Computed values

tetragonal Cd1 Hg2 Mg1 S4(110) slab (I-42m, No. 121), terminated by MgCdS2 over Hg2S2, from the bulk band edges by r²SCAN+rVV10 -> electron affinity (EA) 4.9 eV
hexagonal Co1 Ga1 La3 S7(10-10) slab (P63, No. 173), terminated by S over S and La, from the bulk band edges by r2SCAN -> electron affinity (EA) 4.6 eV
tetragonal Ge1 P4 Sn1 Zn2(001) slab (I-4, No. 82), terminated by half a plane of ZnSn over 2 P, from the bulk band edges by HSE06 -> electron affinity (EA) 3.0 eV
monoclinic Ba2 Mo1 O6 Sr1(11-1) slab (C2/m, No. 12), terminated by O over 2 Ba, from the bulk band edges by HSE06 -> electron affinity (EA) 1.4 eV
orthorhombic Ca1 N1 O2 Ta1(100) slab (Pmc21, No. 26), terminated by half a plane of CaO over O, from the bulk band edges by HSE06 -> electron affinity (EA) 2.4 eV
CuPt-ordered In2AsP (R3m), (01-18) surface, ending in In2AsP over In2AsP, from the bulk band edges by r²SCAN+rVV10 -> electron affinity (EA) 4.6 eV
monoclinic Se6 Ti1 Zr2(20-1) slab (C2/m, No. 12), terminated by 3 Se over Zr2Ti, from the bulk band edges by r²SCAN+rVV10 -> electron affinity (EA) 5.5 eV
Sr2CaWO6 (P21/c), (001) surface, ending in 2 O over CaW, from the bulk band edges by r2SCAN -> electron affinity (EA) 2.5 eV
La3AgSnS7 (P63), (11-20) surface, ending in half a plane of Ag2Sn2S2 over 2 S, from the bulk band edges by r2SCAN -> electron affinity (EA) 3.4 eV
trigonal Ir1 O6 Sr1 Te1(10-10) slab (P312, No. 149), terminated by SrO2 over Ir, from the bulk band edges by HSE06 -> electron affinity (EA) 2.9 eV
trigonal Ca1 O8 Zn7(10-10) slab (P3m1, No. 156), terminated by CaZnO2 over Zn2O2, from the bulk band edges by r2SCAN -> electron affinity (EA) 2.6 eV
monoclinic Cl1 Er1 H2 O2(10-1) slab (P21/m, No. 11), terminated by O over H, from the bulk band edges by HSE06 (remark: 4f levels left out) -> electron affinity (EA) 1.1 eV
hexagonal Al1 Co1 Dy3 S7(10-10) slab (P63, No. 173), terminated by half a plane of Co over S, S, S, Dy, Dy, S, AlS, Dy, S, S, S, S, Dy, AlS, S, Dy, Dy, S, S, S and 2 Co, from the bulk band edges by r2SCAN (remark: 4f levels left out) -> electron affinity (EA) 5.2 eV
pyrite-type PtP2 (Pa-3), (100) surface, ending in P over Pt, from the bulk band edges by HSE06 -> electron affinity (EA) 4.3 eV
monoclinic Cl5 Pa1(010) slab (C2/c, No. 15), terminated by Cl over 2 Cl, from the bulk band edges by HSE06 -> electron affinity (EA) 5.1 eV
monoclinic Ca2 Mo1 Nb1 O6(100) slab (C2/m, No. 12), terminated by 2 O over NbMo, from the bulk band edges by HSE06 -> electron affinity (EA) 2.5 eV
rhombohedral Cr1 Cu1 Se2(11-20) slab (R3m, No. 160), terminated by Cr1 Cu1 Se2 over Cr1 Cu1 Se2, from the bulk band edges by r2SCAN -> electron affinity (EA) 4.7 eV
orthorhombic C10H8N6Se2Zn(001) slab (Cmce, No. 64), terminated by Se over C, N (out of C2N3) and Zn, from the bulk band edges by HSE06 -> electron affinity (EA) 4.8 eV
tetragonal Be2 S1 Se1(103) slab (I-42d, No. 122), terminated by half a plane of Be over Se, from the bulk band edges by HSE06 -> electron affinity (EA) 3.1 eV
monoclinic Ca1 Mo1 O3(100) slab (P21/c, No. 14), terminated by O over Mo and O, from the bulk band edges by r²SCAN+U -> electron affinity (EA) 3.0 eV
monoclinic Ge1 Te6 V1(20-1) slab (C2/m, No. 12), terminated by Te over Te and Te, from the bulk band edges by r²SCAN+rVV10 -> electron affinity (EA) 4.5 eV
tetragonal Cr1 F1 Mo1 O4(101) slab (P4/nmm, No. 129), terminated by half a plane of O over half a plane of F, half a plane of O and Mo, from the bulk band edges by r²SCAN+U -> electron affinity (EA) 5.9 eV
CuAlTeS (I212121), (101) surface, ending in Cu over S, from the bulk band edges by HSE06 -> electron affinity (EA) 3.9 eV
monoclinic Mg4 Mn1 O5(101) slab (C2/m, No. 12), terminated by Mg4 Mn1 O5 over Mg4 Mn1 O5, from the bulk band edges by HSE06 -> electron affinity (EA) 0.2 eV